Computed values

the first transition state in the aqueous cleavage of the Si-O bond of Si(OSiH3)2(OH)-OSiH3 (a cluster model of SiO2) by two HF, 3 further explicit waters, etchant at 1 mol/L, its parts already together, associative path; at this point: Si-F forms
functional: B3LYP-D4/C-PCM
Si-O distance (bond to the leaving group): 1.695 Å
magnitude of the imaginary frequency: 129 cm-1
Si-F distance (forming bond): 2.084 Å
angle between the forming bond and the bond to the leaving group: 176 degrees

second intermediate in the aqueous cleavage of the Si-O bond of SiF3-OSiH3 (a cluster model of SiO2) by HF with H3O⁺, 3 further explicit waters, etchant at 1 mol/L, its parts already together, associative path; at this point: adduct
functional: B3LYP-D4/C-PCM
Si-O distance (bond to the leaving group): 1.863 Å

first transition state in the aqueous cleavage of the Si-O bond of Si(OSiH3)2(CH3)-OSiH3 (a cluster model of a low-k organosilicate) by H2SO4, 3 further explicit waters, etchant at 1 mol/L, its parts already together, associative path; at this point: Si-O forms and H transfer
functional: B3LYP-D4/C-PCM
Si-O distance (bond to the leaving group): 1.809 Å
magnitude of the imaginary frequency: 219 cm-1
Si-O distance (forming bond): 2.203 Å
angle between the forming bond and the bond to the leaving group: 173 degrees

first transition state in the aqueous cleavage of the Si-O bond of Si(OH)2-O in the ring Si(OH)2O(SiH2O) (a cluster model of strained SiO2) by HF with H3O⁺, 3 further explicit waters, etchant at 1 mol/L, its parts already together, associative path; at this point: Si-F forms and 2 H transfers
functional: B3LYP-D4/C-PCM
Si-O distance (bond to the leaving group): 1.692 Å
magnitude of the imaginary frequency: 120 cm-1
Si-F distance (forming bond): 2.378 Å
angle between the forming bond and the bond to the leaving group: 171 degrees

the first transition state in the aqueous cleavage of the Si-O bond of SiH2(OSiH3)-OSiH3 (a cluster model of hydrogen silsesquioxane) by H3PO4, 3 further explicit waters, etchant at 1 mol/L, associative path; at this point: Si-O forms
functional: B3LYP-D4/C-PCM
Si-O distance (bond to the leaving group): 1.677 Å
magnitude of the imaginary frequency: 53 cm-1
Si-O distance (forming bond): 2.208 Å
angle between the forming bond and the bond to the leaving group: 84 degrees

first transition state in the aqueous cleavage of the Si-O bond of Si(OH)F2-OSiH3 (a cluster model of SiO2) by NH2OH (by its O), 3 further explicit waters, etchant at 1 mol/L, associative path; at this point: Si-O forms
functional: B3LYP-D4/C-PCM
Si-O distance (bond to the leaving group): 1.624 Å
magnitude of the imaginary frequency: 154 cm-1
Si-O distance (forming bond): 2.288 Å
angle between the forming bond and the bond to the leaving group: 84 degrees

third transition state in the aqueous cleavage of the Si-O bond of Si(OH)2-O in the ring Si(OH)2O(SiH2O)2 (a cluster model of strained SiO2) by water (helped by H3PO4), 3 further explicit waters, etchant at 1 mol/L, associative path; at this point: Si-O breaks and H transfer
functional: B3LYP-D4/C-PCM
Si-O distance (bond to the leaving group): 1.963 Å
magnitude of the imaginary frequency: 592 cm-1

the reactant complex of the gas-phase reaction CH3C(O)OH + Si(OH)(OSiH3)3 → H2O + Si(OSiH3)3(OC(O)(CH3)), singlet; second reactant: a molecular model of a lone silanol; surface modeled: silica
functional: ωB97X-D3(BJ)
Si-O distance (bond that the reaction forms): 3.08 Å
Si-O Mayer bond order (bond that the reaction forms): 0.04

fifth intermediate in the aqueous cleavage of the Si-O bond of Si(NH2)2(OH)-OSiH3 (a cluster model of silicon oxynitride) by HF with H3O⁺, 3 further explicit waters, etchant at 1 mol/L, its parts already together, associative path; at this point: adduct
functional: B3LYP-D4/C-PCM
Si-O distance (bond to the leaving group): 1.878 Å
Si-F distance (new bond): 1.705 Å
angle between the new bond and the bond to the leaving group: 85 degrees

third transition state of the Si-O cleavage reaction in the aqueous etching of SiO2 by HF (modeled with the Si(OSiH3)2(OH)-OH cluster), 3 further explicit waters, etchant at 1 mol/L, associative path; at this point: Si-O breaks
functional: B3LYP-D4/C-PCM
Si-O distance (bond to the leaving group): 2.210 Å
magnitude of the imaginary frequency: 93 cm-1

the first intermediate in the aqueous cleavage of the Si-O bond of Si(OH)3-OSiH3 (a cluster model of SiO2) by HF, 4 further explicit waters, etchant at 1 mol/L, associative path; at this point: adduct
functional: B3LYP-D4/C-PCM
Si-O distance (bond to the leaving group): 1.760 Å
Si-F distance (new bond): 1.736 Å
angle between the new bond and the bond to the leaving group: 179 degrees

the intermediate in the aqueous cleavage of the Si-O bond of Si(OH)-O at a bridgehead of the cage Si(OSiH2O)3SiH (a cluster model of SiO2) by HF, 3 further explicit waters, etchant at 1 mol/L, associative path; at this point: adduct
functional: B3LYP-D4/C-PCM
Si-O distance (bond to the leaving group): 1.670 Å
Si-F distance (new bond): 1.717 Å
angle between the new bond and the bond to the leaving group: 92 degrees